{"formula": "Pca2₁ Hf0.5Zr0.5O2", "case": "(101) film, equibiaxial strain 0%, one SQS realization, cell contents Hf16Zr16O64", "xc": "r2SCAN+rVV10", "mean in-plane stress (positive if tensile) [GPa]": -0.1}